Computed values

[ωB97X-D3(BJ)] gas-phase abstraction Ru(dmbd)(CO)3 + F → Ru(CH3C(CH2)C(CH2)CH2)(CO)3 + HF, dmbd: 2,3-dimethylbutadiene: Ru Hirshfeld charge (first product) = 0.29 e, length of the newly formed F–H bond in the second product = 0.93 Å, second-product Mayer bond order for the newly created F–H bond = 0.97, q(F) (Hirshfeld, second product) = -0.22 e
[ωB97X-D3(BJ)] gas-phase abstraction Ru(CH3)Cp(CO)2 + Cl → Ru(CH2)Cp(CO)2 + HCl: Ru Hirshfeld charge (first product) = 0.33 e, length of the newly formed Cl–H bond in the second product = 1.28 Å, second-product Mayer bond order for the newly created Cl–H bond = 0.99, q(Cl) (Hirshfeld, second product) = -0.13 e